Formula  System  Theory  Remark  Adsorption energy of the intact molecule, negative when bound [eV]
Ru(0001) (clean surface)  tricarbonyl(trimethylenemethane)ruthenium adsorbed on a full inhibitor layer of benzotriazole (bound by benzotriazole → C6H5N3*; 1.9 per nm²), 1.57 nm² cell  rev-vdW-DF2//r2SCAN+rVV10  not checked against measurements  -0.66